H-terminated Ge(100)-(2×1) (one H per dimer atom), recoil ejection of GeH from the surface, GeH fragment given one common velocity, bound to the surface by 3 Ge-Ge bonds with its Ge 1.45 Å lower than the top atom of the slab, 25° off the outward normal along a random unobstructed azimuth, 1.28 nm² lateral cell, 0 K by DFT (r2SCAN) (remark: this method missed its lab check on differences between elements' cohesive energies) → frozen-geometry removal energy E_rem of neutral GeH 5.84 eV
initially adsorbate-free Ru(0001) slab with O added at an areal density of 1.3 nm⁻², recoil ejection of Ru from the surface, outward normal recoil of Ru (9 Ru-Ru, 1 Ru-O surface bonds, depth 1.09 Å below the top atom), cell area 0.76 nm², 0 K by DFT (r2SCAN) (remark: this method missed its lab check on differences between elements' cohesive energies) → unrelaxed removal energy of neutral Ru (all atoms fixed) 8.38 eV
H:Si0.5Ge0.5(100)-2×1 with one terminal H on each of the two atoms of every dimer, recoil ejection of H from the surface, θ = 50° from the outward normal, φ random over open azimuths, highest atom H bound to the surface by 1 H-Ge bond, 1.22 nm² cell, T = 0 K by DFT (r2SCAN) (remark: not checked against measurements) → unrelaxed removal energy of neutral H (all atoms fixed) 3.17 eV
bare rutile TiO2(110), recoil ejection of Ti from the surface, outward normal impulse on the titanium atom, bound to the surface via 5 oxygen neighbors and recessed 1.44 Å from the highest atom, 1.15 nm² simulation cell at 0 K by HSE06 on r2SCAN geometries (remark: not checked against measurements; the free atom's calculated spin isn't the real one's) → unrelaxed removal energy of neutral Ti (all atoms fixed) 20.89 eV
Cl-substituted monolayer MoS2 (2.9 Cl per nm² on S sites), recoil ejection of MoCl from the surface, MoCl (bridging ligands included) kicked normal to and out of the surface, 4 Mo-S, 1 Mo-Cl and 2 Cl-Mo bonds to the surface, Mo lying 1.90 Å below the top atom, 1.40 nm² lateral cell, 0 K by r2SCAN+rVV10 on r2SCAN geometries (remark: not checked against measurements) → frozen-geometry removal energy E_rem of neutral MoCl 9.47 eV
initially bare monoclinic HfO2(-111), then modified (O replaced by S: 6.9 per nm²), recoil ejection of Hf from the surface, kick along the outward normal to the Hf atom, which has 5 Hf-S bonds to the surface and lies 1.21 Å below the highest atom, 1.31 nm² cell at 0 K by RPBE on r2SCAN geometries (remark: not checked against measurements) → unrelaxed removal energy of neutral Hf (all atoms fixed) 15.11 eV
fluorinated α-Al2O3(0001), with 15.3 bridging F per nm², then modified (O replaced by 2 F: 0.7 per nm²), recoil ejection of O from the surface, kick along the outward normal to the O atom, which has 3 O-Al bonds to the surface and lies 4.54 Å below the highest atom, 1.37 nm² cell at 0 K by DFT (r2SCAN) (remark: not checked against measurements) → unrelaxed removal energy of neutral O (all atoms fixed) 10.27 eV
initially bare amorphous InGaZnO4, then modified (added HBr: 0.9 per nm²), recoil ejection of Br from the surface, kick along the outward normal to the Br atom, which has 2 Br-Zn bonds to the surface and is outermost, 1.16 nm² cell at 0 K by r2SCAN+rVV10 on r2SCAN geometries (remark: not checked against measurements; not converged with the k-mesh; a learned potential made the glass) → unrelaxed removal energy of neutral Br (all atoms fixed) 4.43 eV
(2×1)-reconstructed Si(100) surface with one H per dimer atom, to which 5.1 HF per nm² are then added, recoil ejection of H from the surface, outermost H atom with 1 H-Si bond to the surface, recoil along the outward surface normal, 1.18 nm² cell, 0 K by r2SCAN+rVV10 on r2SCAN geometries (remark: the same calculation in r2SCAN missed its lab check on differences between elements' cohesive energies) → unrelaxed removal energy of neutral H (all atoms fixed) 3.86 eV
initially adsorbate-free Al(111) slab with H added at an areal density of 1.2 nm⁻², recoil ejection of AlH from the surface, kick along the outward normal to the group AlH as a whole, which has 9 Al-Al and 2 H-Al bonds to the surface and whose Al lies 0.86 Å below the highest atom, 0.83 nm² cell at 0 K by DFT (r2SCAN) (remark: this method missed its lab check on differences between elements' cohesive energies) → frozen-geometry removal energy E_rem of neutral AlH 3.54 eV
clean Ir(111), recoil ejection of Ir from the surface, kick at 25° to the outward normal, random open azimuth, to the outermost Ir (tied to the surface by 9 Ir-Ir bonds), 0.76 nm² in-plane cell, 0 K by DFT (r2SCAN) (remark: this method missed its lab check on differences between elements' cohesive energies) → unrelaxed removal energy of neutral Ir (all atoms fixed) 8.94 eV
a-SiO2 with free OH (reconstructed) + 2.8 HCl nm⁻², recoil ejection of H from the surface, kick along the outward normal to the H atom and not to its ligands, which has 1 H-Cl bond to the surface or its ligands and lies 0.90 Å below the highest atom, 1.45 nm² cell at 0 K by RPBE on r2SCAN geometries (remark: not checked against measurements; a learned potential made the glass) → unrelaxed removal energy of neutral H (all atoms fixed) 4.43 eV
initially adsorbate-free Mo(110) slab with H added at an areal density of 21.5 nm⁻², recoil ejection of Mo from the surface, outward normal recoil of Mo (10 Mo-Mo, 4 Mo-H surface bonds, depth 1.17 Å below the top atom), cell area 0.84 nm², 0 K by DFT (r2SCAN) (remark: this method missed its lab check on differences between elements' cohesive energies) → unrelaxed removal energy of neutral Mo (all atoms fixed) 9.28 eV
β-Si3N4(0001) with 6.0 F per nm² alongside 6.0 NH per nm², recoil ejection of H from the surface, kick 25° from the outward normal at a random open azimuth to the H atom, which has 1 H-N bond to the surface and lies 0.45 Å below the highest atom, 1.50 nm² cell at 0 K by r2SCAN+rVV10 on r2SCAN geometries (remark: not checked against measurements) → unrelaxed removal energy of neutral H (all atoms fixed) 5.05 eV